Calculated properties

Task: estimate the r²SCAN result for BaB2O4 (R3c, rhombohedral).
Answer: electron effective mass 0.52 m_e